Computed values

crystal & space group & case & theory & result \\
\hline
NbO8SnV2 & Immm, orthorhombic & - & r2SCAN meta-GGA & average DOS within approximately ±0.4 eV of the Fermi level 0.311 states/eV per atom; near-E_F spin polarization 98.79 %; largest atomic spin magnetic moment 1.451 μ_B \\
C14 CaMg2 & - & neutral missing magnesium atom (v_Mg) (12-fold site), calculated in a cell of 36 atoms & r2SCAN+D4 & average DOS within approximately ±0.4 eV of the Fermi level 0.606 states/eV per atom \\
Ru & Fm-3m, cubic & - & DFT (PBE) & average DOS within approximately ±0.4 eV of the Fermi level 0.981 states/eV per atom \\
HfNbS6Sn & P3m1, trigonal & tantalum incorporated on the hafnium sublattice (Ta_Hf), 1-in-4 replacement & r2SCAN+D3(BJ) & average DOS within approximately ±0.4 eV of the Fermi level 0.304 states/eV per atom \\